Simulation summary

When a Sr$_{Al}$ center in alpha-aluminium oxide (charge state -1, Sr relaxed off-center) is calculated with r²SCAN, the displacement of Sr from the lattice site is 0.50 Å.